DFT results

Calculations on a v<sub>Te</sub><sup>0</sup> center (site 4 of 5) in Cd<sub>7</sub>S<sub>2</sub>Te<sub>5</sub> (R3m) (42-atom host supercell, chemical potentials taken from the elemental phases) with GGA-PBEsol yield a defect formation enthalpy ΔH<sub>f</sub> of 2.35 eV.
Calculations on a v<sub>Zn</sub><sup>0</sup> center (site 1 of 3) in intermetallic Pt<sub>2</sub>Cu<sub>3</sub>Zn<sub>3</sub> (Pmmm) (32-atom host supercell, chemical potentials taken from the elemental phases) with HSE (remark: doubtful: it includes the strain energy of another functional's geometry) yield a defect formation enthalpy ΔH<sub>f</sub> of 1.56 eV.
Calculations on a F<sub>i</sub><sup>0</sup> center in cadmium mercury zinc telluride Cd<sub>3</sub>Hg<sub>2</sub>ZnTe<sub>6</sub> (P1) (36-atom host supercell, chemical potentials taken from the elemental phases) with optB88-vdW (remark: doubtful: it includes the strain energy of another functional's geometry) yield a defect formation enthalpy ΔH<sub>f</sub> of -2.50 eV.
With HSE, we obtain for a v<sub>Sn</sub><sup>0</sup> center in intermetallic CaZnSn (F-43m) (24-atom host supercell, chemical potentials taken from the elemental phases) (remark: doubtful: it includes the strain energy of another functional's geometry) a defect formation enthalpy ΔH<sub>f</sub> of 2.84 eV.
Calculations on a neutral Al-on-Ti antisite in TiRu3Al2 (P4/mmm) (24-atom cell, from the pure elements) with HSE (remark: doubtful: it includes the strain energy of another functional's geometry) yield a defect formation enthalpy ΔH<sub>f</sub> of 0.50 eV.
Calculations on a neutral S vacancy (site 2 of 2) in Zn7S2Te5 (R3m) (42-atom cell, from the pure elements) with PET-MAD-S 1.6 (machine-learned potential) yield a defect formation enthalpy ΔH<sub>f</sub> of 3.67 eV.
Calculations on a v<sub>Se</sub><sup>0</sup> center (next to 1 Be) in beryllium cadmium mercury selenide BeCdHg<sub>6</sub>Se<sub>8</sub> (P-42m) (32-atom host supercell, chemical potentials taken from the elemental phases) with r²SCAN (remark: doubtful: it includes the strain energy of another functional's geometry) yield a defect formation enthalpy ΔH<sub>f</sub> of 1.37 eV.
Calculations on a Bi<sub>Ca</sub><sup>0</sup> center (site 2 of 2) in calcium tin bismuth oxide Ca<sub>2</sub>SnBiO<sub>6</sub> (R3) (30-atom host supercell, chemical potentials taken from the elemental phases) with GGA-PBEsol yield a defect formation enthalpy ΔH<sub>f</sub> of 3.42 eV.
With HSE, we obtain for a v<sub>Hf</sub><sup>0</sup> center in magnesium hafnium nitride MgHf<sub>4</sub>N<sub>5</sub> (I4/m) (30-atom host supercell, chemical potentials taken from the elemental phases) (remark: doubtful: it includes the strain energy of another functional's geometry) a defect formation enthalpy ΔH<sub>f</sub> of 2.61 eV.
With PET-MAD-S 1.6 (machine-learned potential), we obtain for a v<sub>Zr</sub><sup>0</sup> center (15-fold site) in zirconium aluminum oxide Zr<sub>3</sub>AlO (Cmcm) (30-atom host supercell, chemical potentials taken from the elemental phases) a defect formation enthalpy ΔH<sub>f</sub> of 2.44 eV.
Calculations on a neutral Mn vacancy in Yb2MnSe4 (Fd-3m) (28-atom cell, from the pure elements) with MACE-MPA-0 (machine-learned potential) yield a defect formation enthalpy ΔH<sub>f</sub> of 3.77 eV.
Calculations on a v<sub>Ca</sub><sup>0</sup> center in intermetallic Ca<sub>2</sub>Zn<sub>3</sub>Ga<sub>4</sub>Al (P-4m2) (40-atom host supercell, chemical potentials taken from the elemental phases) with r²SCAN (remark: doubtful) yield a defect formation enthalpy ΔH<sub>f</sub> of 2.97 eV.